{"compound": "Ag2HgGeSSe3", "space_group": "Cm", "system": "(010) surface, 16.6 Å film", "method": "WC", "electron affinity χ [eV]": 5.1}
{"compound": "BiInTe3 (bismuth indium telluride)", "space_group": "#11", "method": "HSE06+D3", "theoretical band gap [eV]": 0.9}